Calculations on Ba2GdInTe5 in Cmc21 with r2SCAN0 (remark: in its own antiferromagnetic order) yield a net magnetic moment μ of 0.0 μB per atom.